First-principles data

PtO (P4<sub>2</sub>/m) was studied in TASK, where its electronic density of states near the Fermi level (within about 0.4 eV) equals 0.280 states/eV per atom.
SrZn4Ge3 (P4/mmm) was studied in DFT (PBEsol), where its formation enthalpy equals -0.22 eV/atom.
Sc2Ag (I4/mmm) was studied in DFT (PBEsol), where its optical reflectivity at a wavelength of 589 nm equals 60.38 %, its refractive index at 589 nm equals 1.983, its Im(ñ) at 589 nm equals 3.336, its refractive index at 193 nm equals 1.844 and its Im(ñ) at 193 nm equals 1.676.
Within SevenNet-0 (machine-learned potential), CrCo<sub>3</sub> (I4/mmm) (+0.5% biaxial strain in the (001) plane) is found to have an atomic volume of 10.7 Å³/atom.
Within PET-OMat-S (machine-learned potential), La<sub>2</sub>YScO<sub>6</sub> (P-6m2) (-2% uniaxial strain along [0001]) is found to have an atomic volume of 19.6 Å³/atom.
Within DFT (r2SCAN), IrSi (P2<sub>1</sub>/c) (-1.2% biaxial strain in the (001) plane) is found to have a longest Ir–neighbour distance in the first coordination sphere of 2.644 Å and a lattice strain perpendicular to the (001) planes of 1.463 %.
Within MACE-MPA-0 (machine-learned potential), Pd<sub>8</sub>CuAg (P4/m) is found to have a polycrystalline shear modulus in the Voigt-Reuss-Hill approximation of 47.52 GPa, an E<sub>VRH</sub> of 127.9 GPa, an elastic stiffness coefficient c<sub>11</sub> of 187.6 GPa, an elastic stiffness coefficient c<sub>12</sub> of 104.7 GPa, an elastic stiffness coefficient c<sub>13</sub> of 121.5 GPa and an elastic stiffness coefficient c<sub>33</sub> of 168.5 GPa.
Ca2LaRuO6 (C2/m) was studied in DFT (PBEsol), where its atomic volume equals 13.7 Å³/atom.
Within hybrid DFT (HSE06), Pb4SnSTe4 (I4/mmm) (-1.6% uniaxial strain along [001]) is found to have a calculated VBM–CBM gap of 0.63 eV.
HfNiSi<sub>2</sub> (Cmcm) was studied in r²SCAN+rVV10, where its electronic density of states near the Fermi level (within about 0.2 eV) equals 0.176 states/eV per atom.
Ti<sub>3</sub>Ni<sub>3</sub>Si<sub>2</sub>Ge (P-6) was studied in DFT-LDA, where its atomic volume equals 12.7 Å³/atom.
GeO2 (P63/mmc) was studied in DFT (r2SCAN), where its mass density equals 2.789 g/cm3, its avg. NN distance r<sub>NN</sub> equals 1.716 Å, its length of lattice vector a equals 5.606 Å, its lattice parameter c equals 9.157 Å and its mean distance d<sub>avg</sub> of the 4 nearest atoms from the Ge site equals 1.717 Å. As measured, GeO2 (phase not stated) has a density of 4.25 g/cm³.